When BeMgF$_4$ in P3$_1$21, #152 is calculated with r2SCAN+rVV10, the B$_0$ is 10 GPa. We ran DFT (r2SCAN) on Bi$_2$Rh$_3$Te in Cmcm, #63 and found that its shear modulus is 42 GPa and its E is 114 GPa.